{"compound": "reaction Ru(dmpd)2* + O* → Ru(CH3C(CH2)CC(CH2)CH3)(dmpd)* + OH* on Ru(10-11)", "system": "dmpd: 2,4-dimethylpentadienyl", "method": "harmonic transition-state theory on RPBE//rev-vdW-DF2", "log10(kf/s⁻¹) at 200 °C, per site at unit coverages": 3.6, "log10(kf/s⁻¹) at 300 °C, per site at unit coverages": 5.3, "log10(kf/s⁻¹) at 400 °C, per site at unit coverages": 6.5}
{"compound": "reaction Rh(acac)(cod)* → Rh(acac)* + cod* on Rh(111) precovered with 5.7 CO per nm²", "system": "1.57 nm² cell, acac: acetylacetonate, cod: 1,5-cyclooctadiene", "method": "harmonic transition-state theory on r2SCAN+rVV10//rev-vdW-DF2", "remark": "the same calculation in rev-vdW-DF2 missed its lab check on clean surfaces' barriers; only an estimate, as no saddle converged; the slab's lower magnetic state isn't used; may be too fast, as any rise to the separated fragments isn't counted", "log₁₀ of the forward rate constant kf (s⁻¹) at 200 °C": -13.5, "log₁₀ of the forward rate constant kf (s⁻¹) at 300 °C": -8.6, "log₁₀ of the forward rate constant kf (s⁻¹) at 400 °C": -5.2, "log10 γ (reaction probability per gas-phase collision with the surface, no blocking by the layer, 300 °C)": 0.0}